When a neutral Ge-on-Te antisite defect in SnGe5Se5Te (P3m1, trigonal) (48-site supercell, all Δμ = 0 relative to the elemental phases) is calculated with AM05 (remark: doubtful: it includes the strain energy of another functional's geometry), the defect formation energy is 1.13 eV.
When a neutral Al-on-Hf antisite defect in Hf2Ti2Al3 (Cmmm, orthorhombic) (28-site supercell, all Δμ = 0 relative to the elemental phases) is calculated with r2SCAN meta-GGA, the defect formation energy is 0.79 eV.
When a neutral Se vacancy (site 2 of 2) in Pb8SSe6Te (Cmmm) (32-atom cell, from the pure elements) is calculated with HSE06 hybrid DFT (remark: doubtful: it includes the strain energy of another functional's geometry), the defect formation energy is 2.50 eV.
We ran r2SCAN meta-GGA on a neutral missing Cu atom in Cs5CuO2Te (P4/mmm, tetragonal) (36-site supercell, all Δμ = 0 relative to the elemental phases) and found that its defect formation energy is 2.46 eV.
We ran DFT (PBEsol) on a neutral C vacancy in a sheet of Ti2CF2 (45-atom cell, from the pure elements) and found that its defect formation energy is 3.02 eV.
When a neutral missing Nb atom (site 1 of 2) in TiNb4WC4 (P-1, triclinic) (30-site supercell, all Δμ = 0 relative to the elemental phases) is calculated with DFT (PBEsol), the defect formation energy is 4.34 eV.
We ran DFT (PBEsol) on a neutral Ca-on-Bi antisite defect (site 1 of 2) in Ca3BiO6 (R-3, rhombohedral) (40-site supercell, all Δμ = 0 relative to the elemental phases) (remark: doubtful: two programs disagree under PBEsol) and found that its defect formation energy is 2.31 eV.
We ran DFT-LDA on a neutral B interstitial in Ta4Nb2C3 (P3m1) (36-atom cell, from the pure elements) (remark: doubtful: it includes the strain energy of another functional's geometry) and found that its defect formation energy is -0.66 eV.